Simulation summary

Mg on Hf's site next to Ti on Hf's site in monoclinic HfO2 [P21/c] was studied in PBE0 (remark: Mg_Hf–Ti_Hf(-4) may not be converged), where its binding energy of the complex (energy cost of separating the pair) for Mg_{Hf}²⁻ + Ti_{Hf}²⁻ -> (Mg_{Hf}-Ti_{Hf})⁴⁻ equals -0.69 eV.

A germanium–germanium defect pair (Ge_{Si}–Ge_{Si}) in alpha-quartz SiO₂ was studied in hybrid DFT (HSE06) (remark: Ge_Si–Ge_Si(-2) has rearranged away from the named sites; some electrons of Ge_Si–Ge_Si(-2) may be the host's own; the host may rearrange around Ge_Si–Ge_Si(-2)), where its binding energy of the complex (energy cost of separating the pair) for Ge_{Si}⁻ + Ge_{Si}⁻ -> (Ge_{Si}-Ge_{Si})²⁻ equals 0.39 eV.

Within PBE0, Ca on Zr's site next to Mg on Zr's site in monoclinic ZrO2 [P21/c] (remark: the host may rearrange around Ca_Zr–Mg_Zr(0); the host may rearrange around Ca_Zr(0)) is found to have a binding energy of the complex (energy cost of separating the pair) for Ca_{Zr}⁰ + Mg_{Zr}⁰ -> (Ca_{Zr}-Mg_{Zr})⁰ of 0.85 eV.

Within hybrid DFT (HSE06), a tantalum–silicon defect pair (Ta_{Hf}–Si_{Hf}) in monoclinic ordered Hf₀.₅Zr₀.₅O₂ [Pc] (atomically ordered alloy) (remark: some electrons of Si_Hf–Ta_Hf(-4) may be the host's own; Si_Hf–Ta_Hf(-4) may not be converged; some electrons of Si_Hf(-2) may be the host's own) is found to have a binding energy of the complex (energy cost of separating the pair) for Si_{Hf}²⁻ + Ta_{Hf}²⁻ -> (Si_{Hf}-Ta_{Hf})⁴⁻ of -0.16 eV.

A zinc–germanium defect pair (Zn_{Al}–Ge_{Al}) in alpha-Al₂O₃ was studied in DFT (r2SCAN) (remark: some electrons of Ge_Al–Zn_Al(-4) may be the host's own; Ge_Al–Zn_Al(-4) may not be converged; some electrons of Ge_Al(-3) may be the host's own), where its binding energy of the complex (energy cost of separating the pair) for Ge_{Al}³⁻ + Zn_{Al}⁻ -> (Ge_{Al}-Zn_{Al})⁴⁻ equals -0.93 eV.